First-principles data

Formula  Case  Method  Remark  Result
gaseous PbCl2⁺  doublet, cation of: lead dichloride  ωB97X-D3(BJ)  -  distance from the lead centre to a ligand chlorine atom 2.519 angstrom; Cl-Pb-Cl bond angle 63 degrees
gas-phase dissociation V(NMe2)2⁻ → V(NMe2) + NMe2⁻  -  ωB97M-V//ωB97X-D3(BJ)  not checked against measurements; a ground state's spin is unsure  energy change on dissociation at 0 K 3.01 eV
the gas-phase dissociative ionization e⁻ + MgCl(NEt2) → Mg(NEt2) + Cl⁺ + 2 e⁻  -  r2SCAN-D4//ωB97X-D3(BJ)  not checked against measurements  reaction threshold energy from thermochemistry at 0 K 17.88 eV
the gas-phase ion-pair formation e⁻ + Ta(NH2)5 → Ta(NH2)4⁺ + NH2⁻ + e⁻  -  B2GP-PLYP-D3(BJ)//ωB97X-D3(BJ)  not checked against measurements  reaction threshold energy from thermochemistry at 0 K 7.91 eV
ZrO2:Y (Pca2₁, 12.5% cation-site substitution, 3.12% of O sites vacant for charge balance)  single-domain (111) epitaxial film at +2% in-plane biaxial strain, single Zr28Y4O62 SQS, 1 ∥ long axis, 3 ∥ polarization defined relative to the fluorite phase  r2SCAN+rVV10  not checked against measurements; the polar phase is strongly distorted; a more distorted form of the stress-free polar phase is lower  piezoelectric coefficient e31 0.14 C/m2; piezoelectric coefficient e32 -1.67 C/m2; piezoelectric coefficient e15 0.13 C/m2; piezoelectric coefficient e24 1.00 C/m2
amorphous InGaZnO4 of low density (5.53 g/cm³)  In atom (bonded to 4 O; to 5 O without the defect; 2.51 Å from the defect) at an O vacancy holding one H (charge -1; as H on metal; the missing O was bonded to 4 In; nearest metals In at 1.9 Å, In at 2.0 Å, In at 2.5 Å, In at 2.7 Å and Ga at 3.6 Å)  r2SCAN  such values missed their lab check, which had only other elements; a learned potential made the glass; metals trap two of the electrons, and in HSE06 such forms are almost never as stable as charge +1; includes a lasting rearrangement of the glass  C_Q (e²qQ/h) of ¹¹⁵In 274 MHz; electric field gradient asymmetry parameter 0.31
MgO  migration of the Ni interstitial, path: the lowest for long-range travel, charge 0  HSE06  not checked against measurements  barrier height for migration 0.57 eV; activation volume for migration (positive when the barrier increases with pressure) -0.9 Å3; lowest slope of migration energy vs. tensile biaxial strain in the (001) plane among hop orientations -27 meV/%; rate of change of the diffusion barrier with equibiaxial tensile strain in the (001) plane, highest value over orientations 94 meV/%; lowest (signed) strain coefficient of the migration energy among orientations, under uniaxial tension along [110] -32 meV/%; upper limit over orientations of the slope of hopping barrier versus tensile strain, uniaxial loading along [110] 70 meV/%
clean copper (111) surface  reaction Si2Cl6 → Si(SiCl3)Cl2* + Cl* at a full inhibitor layer of butanethiol (bound by BuSH → C4H9S* + ½ H2; 6.1 per nm²), 1.48 nm² periodic slab, gas held at 10 Pa  transition-state theory on rev-vdW-DF2//r2SCAN+rVV10  not checked against measurements; a surface atom is drawn up, over an unknown barrier; from a constrained structure, not a true saddle; its electronic state is in doubt; the final products' energy is unknown; with estimated vibrations  log10 of the net rate per site in s⁻¹ at 250 °C, ignoring competing reactions -21.2; log10 of the net rate per site in s⁻¹ at 400 °C, ignoring competing reactions -16.5; log10 of the net rate per site in s⁻¹ at 550 °C, ignoring competing reactions -13.5
the gas-phase ligand exchange MoO2F2 + AlH3 → MoH(O)2F + AlH2F  -  transition-state theory with Eckart tunneling on ωB97M-V//ωB97X-D3(BJ)  not checked against measurements; in ωB97M-V at 300 °C it's limited by collisions, so only an upper bound; overstated, as the saddle lies below the reactants; the pair may be trapped as a complex; a second search found a slower path, over a saddle  log₁₀ reaction probability per collision (100 °C, high-pressure limit) 0.0; log₁₀ reaction probability per collision (200 °C, high-pressure limit) 0.0; log₁₀ reaction probability per collision (300 °C, high-pressure limit) 0.0; log₁₀ reaction probability per collision (400 °C, high-pressure limit) 0.0
gaseous RhI3  -  PBE0-D3(BJ)  -  singlet → triplet spin-state energy ΔE 11.5 kJ mol⁻¹; energy of the quintet relative to the singlet 27.5 kJ/mol
an adlayer of C6H6 on Si-terminated C49-TiSi2(021) (axes a < c < b)  1.9 nm² cell  optB88-vdW//rev-vdW-DF2  not checked against measurements; at best metastable in rev-vdW-DF2  ΔE_ads per adsorbate (mean, 2.6 nm^-2, negative = exothermic) -0.51 eV
CH3C(CH3)NH(a) → CH3C(CH3)N(a) + H(a) on the W(110) facet  -  harmonic transition-state theory on optB88-vdW//rev-vdW-DF2  the same calculation in rev-vdW-DF2 missed its lab check on barriers  lg(k_fwd/s⁻¹) at 200 °C 7.6; lg(k_fwd/s⁻¹) at 300 °C 8.6; lg(k_fwd/s⁻¹) at 400 °C 9.4; log10 k_b (s⁻¹ per site, unit coverages) at 300 °C -1.4; log10 of the reaction probability per incident gas molecule at 300 °C 0.0